{"compound": "SiHCl3* → SiCl3* + H* on δ-Ni2Si(100) (axes b < a < c), Ni termination, 22.9 Ni per nm² precoverage", "system": "lateral cell area: 1.05 nm²", "method": "rev-vdW-DF2", "remark": "this method missed its lab check on clean surfaces' barriers; the saddle is mainly another motion than the bond's breaking", "E_a,app (from the gas-phase reactant) [eV]": -0.97}
{"compound": "reaction Ru(PhEt)(chd)* → Ru(cyclo[C(CHCH3)CHCHCHCHCH])(chd)* + H* on Ru(0001) precovered with 7.5 CO per nm²", "system": "1.59 nm² cell, PhEt: ethylbenzene, chd: 1,3-cyclohexadiene", "method": "r2SCAN+rVV10//rev-vdW-DF2", "remark": "the same calculation in rev-vdW-DF2 missed its lab check on clean surfaces' barriers; the barrier may be too high, as the path starts above the reactants' lowest state; any barrier to entering the layer is left out", "E_a,app (from the gas-phase reactant) [eV]": -1.77}
{"compound": "Si2Cl6* scission to SiCl2SiCl3* + Cl* on Si-terminated ZrSi2 (021) (axis convention c < a < b)", "method": "RPBE//rev-vdW-DF2", "remark": "DFT didn't follow the whole path", "E_a,app (from the gas-phase reactant) [eV]": 1.20}
{"compound": "RhCl3(ads) → RhCl2(ads) + Cl(ads) on Rh(111) at a B precoverage of 23.8 nm⁻²", "system": "lateral cell area: 1.01 nm²", "method": "RPBE//rev-vdW-DF2", "remark": "the layer has a lower arrangement that the search missed; the saddle has no imaginary mode on a rigid slab; the surface itself rearranges; counts from the reactant's rearranged layer; the saddle is mainly another motion than the bond's breaking", "E_a,app (from the gas-phase reactant) [eV]": -4.24}
{"compound": "elementary step H2O(ad) → OH(ad) + H(ad) on acac-modified Mo(110) (ligand density 2.3 nm⁻²)", "system": "1.75 nm² cell, acac: acetylacetonate", "method": "RPBE//rev-vdW-DF2", "remark": "the layer has a lower arrangement that the search missed; the barrier may be too high, as the path starts above the reactants' lowest state; any barrier to entering the layer is left out", "E_a,app (from the gas-phase reactant) [eV]": 0.63}
{"compound": "H loss from Si2H6* to give SiH3SiH2* and H* on the Si-terminated (10-12) facet of TaSi2 already carrying 6.5 I adatoms per nm²", "system": "lateral cell area: 1.53 nm²", "method": "r2SCAN+rVV10//rev-vdW-DF2", "remark": "the same calculation in rev-vdW-DF2 missed its lab check on clean surfaces' barriers; the surface itself rearranges; the layer rearranges into a higher form than its reference, and a lower one may exist; the search may have missed a lower arrangement of the layer; any barrier to entering the layer is left out", "E_a,app (from the gas-phase reactant) [eV]": 0.91}
{"compound": "the reaction Co(tmeda)Cl2* → Co(CH3N(CH2)CH2CH2N(CH3)CH3)Cl2* + H* on Si-terminated CoSi2(111) precovered with 8.1 Cl per nm²", "system": "1.49 nm² cell, tmeda: tetramethylethylenediamine", "method": "optB88-vdW//rev-vdW-DF2", "remark": "the same calculation in rev-vdW-DF2 missed its lab check on clean surfaces' barriers; the barrier may be far too high, as the path may not begin at the reactant's lowest pose; the surface itself rearranges", "E_a,app (from the gas-phase reactant) [eV]": 1.32}
{"compound": "the reaction Al(Me-amd)(CH3)2* → Al(CH3)2* + Me-amd* on Al/Cu-terminated θ-CuAl2(101)", "system": "Me-amd: N,N'-dimethylacetamidinate", "method": "RPBE//rev-vdW-DF2", "E_a,app (from the gas-phase reactant) [eV]": 0.31}
{"compound": "reaction Si2Cl6* → 2 SiCl3* on Co/Si-terminated CoSi(100) precovered with 20.5 Co per nm²", "system": "lateral cell area: 1.17 nm²", "method": "optB88-vdW//rev-vdW-DF2", "remark": "the same calculation in rev-vdW-DF2 missed its lab check on clean surfaces' barriers; the path may rise further; only an estimate, as no saddle converged; further bonds break past the saddle", "E_a,app (from the gas-phase reactant) [eV]": -1.01}
{"compound": "reaction Ni(CH2CHCH2)(Cp)* → Ni(CH2CHCH)(Cp)* + H* on Si-terminated NiSi2(111) precovered with 5.2 CH2CHCH2 per nm²", "system": "lateral cell area: 1.15 nm²", "method": "RPBE//rev-vdW-DF2", "remark": "the layer has a lower arrangement that the search missed; the surface itself rearranges; counts from the reactant's rearranged layer; the top may be too high, as its layer is in a higher form than the reactant's; the search may have missed a lower arrangement of the layer", "E_a,app (from the gas-phase reactant) [eV]": 3.36}
{"compound": "dissociation of adsorbed CH3CH2I into adsorbed CH2CH2I and H on PF3-precovered Ir(111) (2.9 PF3 per nm²)", "system": "lateral cell area: 1.03 nm²", "method": "optB88-vdW//rev-vdW-DF2", "remark": "the same calculation in rev-vdW-DF2 missed its lab check on clean surfaces' barriers; any barrier to entering the layer is left out", "E_a,app (from the gas-phase reactant) [eV]": -0.13}
{"compound": "the reaction Si3H8* → SiH3SiH2* + SiH3* on Si-terminated MnP-type RhSi(011) (axes b < a < c) precovered with 4.4 PF3 per nm²", "system": "1.58 nm² cell", "method": "rev-vdW-DF2", "remark": "this method missed its lab check on clean surfaces' barriers; only an estimate, as no saddle converged", "E_a,app (from the gas-phase reactant) [eV]": 0.26}
{"compound": "Si3H8* → SiH3SiHSiH3* + H* on F-precovered, Si-terminated tetragonal MoSi2(112) (14.5 F/nm²)", "system": "lateral cell area: 1.24 nm²", "method": "optB88-vdW//rev-vdW-DF2", "remark": "the same calculation in rev-vdW-DF2 missed its lab check on clean surfaces' barriers; the layer has a lower arrangement that the search missed; the surface itself rearranges; counts from the reactant's rearranged layer; may include a further rebuilding of the surface", "E_a,app (from the gas-phase reactant) [eV]": 0.51, "change in transition-state energy from the clean surface, with both energies relative to the gas [eV]": 0.69}
{"compound": "reaction TiCpCl3* → Ti(cyclo[CCHCHCHCH])Cl3* + H* on Al-terminated Al3Ti(110) precovered with 17.1 H per nm²", "system": "lateral cell area: 1.4 nm²", "method": "r2SCAN+rVV10//rev-vdW-DF2", "remark": "the same calculation in rev-vdW-DF2 missed its lab check on clean surfaces' barriers; the surface itself rearranges; the layer rearranges into a higher form than its reference, and a lower one may exist; the search may have missed a lower arrangement of the layer; any barrier to entering the layer is left out", "E_a,app (from the gas-phase reactant) [eV]": -0.06}
{"compound": "reaction AlH3(N(CH3)3)* → AlH3* + N(CH3)3* on Al-terminated RuAl(100) precovered with 22.3 Ru per nm²", "system": "lateral cell area: 1.07 nm²", "method": "r2SCAN+rVV10//rev-vdW-DF2", "remark": "the same calculation in rev-vdW-DF2 missed its lab check on clean surfaces' barriers; the layer has a lower arrangement that the search missed; the program warned about an electronic state; the layer is metastable", "E_a,app (from the gas-phase reactant) [eV]": -4.30, "change in transition-state energy from the clean surface, with both energies relative to the gas [eV]": -2.85}
{"compound": "the reaction Ta(CH3)3Cl2* → Ta(CH3)2Cl2* + CH3* on Al-terminated Al3Ta(110) precovered with 17.2 H per nm²", "system": "1.4 nm² cell", "method": "rev-vdW-DF2", "remark": "this method missed its lab check on clean surfaces' barriers; the surface itself rearranges; the layer rearranges into a higher form than its reference, and a lower one may exist; the search may have missed a lower arrangement of the layer; may include a further rebuilding of the surface; any barrier to entering the layer is left out; only an estimate, as no saddle converged; DFT didn't follow the whole path", "E_a,app (from the gas-phase reactant) [eV]": 0.29}
{"compound": "reaction Ti(N(CH3)2)2Cl2* → Ti(N(CH3)2)2Cl* + Cl* on Si-terminated C54-TiSi2(111) precovered with 7.3 CH3 per nm²", "system": "lateral cell area: 1.36 nm²", "method": "RPBE//rev-vdW-DF2", "remark": "the layer has a lower arrangement that the search missed; the surface itself rearranges; counts from the reactant's rearranged layer; the top may be too high, as its layer is in a higher form than the reactant's; may include a further rebuilding of the surface", "E_a,app (from the gas-phase reactant) [eV]": 2.89}
{"compound": "reaction Ni(acac)2* → Ni(CH3C(O)CHC(CH2)O)(acac)* + H* on Ni/Si-terminated NiSi(111) precovered with 5.2 Cl per nm²", "system": "1.54 nm² cell, acac: acetylacetonate", "method": "r2SCAN+rVV10//rev-vdW-DF2", "remark": "the same calculation in rev-vdW-DF2 missed its lab check on clean surfaces' barriers; the layer rearranges into a higher form than its reference, and a lower one may exist; the search may have missed a lower arrangement of the layer; any barrier to entering the layer is left out", "E_a,app (from the gas-phase reactant) [eV]": -0.19}
{"compound": "reaction cyclo[C(CH3)(SiI3)CHCHCHCH]* → (MeCp)* + SiI3* on Sc/Si-terminated ScSi(010) (axes c < a < b)", "method": "RPBE//rev-vdW-DF2", "remark": "it probably has a faster way to split; only an estimate, as no saddle converged; a reactant or product has no intact minimum", "E_a,app (from the gas-phase reactant) [eV]": -0.42}
{"compound": "the reaction ScCp3* → Sc(cyclo[CCHCHCHCH])Cp2* + H* on Al/Sc-terminated Al3Sc(111) precovered with 3.4 C2H5 per nm²", "system": "2.03 nm² cell", "method": "RPBE//rev-vdW-DF2", "remark": "the surface itself rearranges; the layer rearranges into a higher form than its reference, and a lower one may exist; any barrier to entering the layer is left out", "E_a,app (from the gas-phase reactant) [eV]": 2.13}
{"compound": "reaction Ti(CH3)Cl3* → Ti(CH2)Cl3* + H* on Al-terminated γ-TiAl(110) precovered with 6.6 C2H5 per nm²", "system": "lateral cell area: 1.37 nm²", "method": "optB88-vdW//rev-vdW-DF2", "remark": "the same calculation in rev-vdW-DF2 missed its lab check on clean surfaces' barriers; the surface itself rearranges; the layer rearranges into a higher form than its reference, and a lower one may exist; may include a further rebuilding of the surface", "E_a,app (from the gas-phase reactant) [eV]": 2.22}
{"compound": "reaction Ni(iPr-dad)2* → Ni(CH3CH(CH3)NCHCHNC(CH3)CH3)(iPr-dad)* + H* on Al/Ni-terminated NiAl(110) precovered with 8.5 H per nm²", "system": "1.64 nm² cell, iPr-dad: 1,4-diisopropyl-1,4-diazabutadiene", "method": "rev-vdW-DF2", "remark": "this method missed its lab check on clean surfaces' barriers; any barrier to entering the layer is left out", "E_a,app (from the gas-phase reactant) [eV]": -0.16}
{"compound": "the reaction CH3CHCH2* → CH2CHCH2* + H* on Al/Co-terminated CoAl(110) precovered with 6.6 AlCl per nm²", "system": "0.91 nm² cell", "method": "RPBE//rev-vdW-DF2", "remark": "the layer rearranges into a higher form than its reference, and a lower one may exist", "E_a,app (from the gas-phase reactant) [eV]": 2.31, "change in transition-state energy from the clean surface, with both energies relative to the gas [eV]": 2.13}
{"compound": "reaction CO* → C* + O* on Si-terminated Mo3Si(110) precovered with 3.0 CO per nm²", "system": "lateral cell area: 1.35 nm²", "method": "RPBE//rev-vdW-DF2", "remark": "any barrier to entering the layer is left out", "E_a,app (from the gas-phase reactant) [eV]": 0.83}